Computed values

* the reaction SiBrN(CH3)2* → SiN(CH3)2* + Br* on Si-terminated tetragonal MoSi2(112): harmonic transition-state theory on RPBE//rev-vdW-DF2 log10 of the forward rate constant in s⁻¹ at 200 °C 9.9, log10 of the forward rate constant in s⁻¹ at 300 °C 10.3, log10 of the forward rate constant in s⁻¹ at 400 °C 10.7, log10 of the reverse rate constant in s⁻¹ at 300 °C, per site at unit coverages 7.8
* elementary step *PtCl₂(CO)₂ + *H → *PtCl(CO)₂ + *HCl on the Si-terminated (011) surface of PtSi (b < a < c setting): harmonic transition-state theory on r2SCAN+rVV10//rev-vdW-DF2 (remark: the same calculation in rev-vdW-DF2 missed its lab check on barriers; a pose with a barely broken bond is lower; further bonds break past the saddle) log10 of the forward rate coefficient in s⁻¹ per surface site at 200 °C, for unit coverages of the reactants 3.9, log10 of the forward rate coefficient in s⁻¹ per surface site at 300 °C, for unit coverages of the reactants 5.5, log10 of the forward rate coefficient in s⁻¹ per surface site at 400 °C, for unit coverages of the reactants 6.7
* CHNH* → CH* + NH* on N/Ti-terminated TiN(100): harmonic transition-state theory on rev-vdW-DF2 (remark: this method missed its lab check on barriers) log10 of the forward rate constant in s⁻¹ at 200 °C -5.0, log10 of the forward rate constant in s⁻¹ at 300 °C -1.8, log10 of the forward rate constant in s⁻¹ at 400 °C 0.4, log10 of the reverse rate constant in s⁻¹ at 300 °C, per site at unit coverages 7.6
* the reaction CH3CHC* → CH2CHC* + H* on Ni-terminated δ-Ni2Si(100) (axes b < a < c): harmonic transition-state theory on RPBE//rev-vdW-DF2 log10 of the forward rate constant in s⁻¹ at 200 °C 1.4, log10 of the forward rate constant in s⁻¹ at 300 °C 3.3, log10 of the forward rate constant in s⁻¹ at 400 °C 4.7, log10 of the reverse rate constant in s⁻¹ at 300 °C, per site at unit coverages 6.5